Calculated properties

Crystal  Case  Functional  Remark  Cl 2p3/2 core-level binding energy (CLBE, from the surface's pre-adsorption vacuum level, aligned to one measured peak) [eV]
amorphous HfO2 with 6.7 OH per nm²  Cl atom (bonded to Si, and to Hf of the surface; one of 2 alike) of intact adsorbed SiMeCl3, coverage 0.84 per nm²  PBEsol ΔSCF on r2SCAN+rVV10 geometries  its lab check passed, but had no case like this; one small patch, and a learned potential made the glass; at best metastable, as a reacted form is lower; a bond of the surface opens  203.40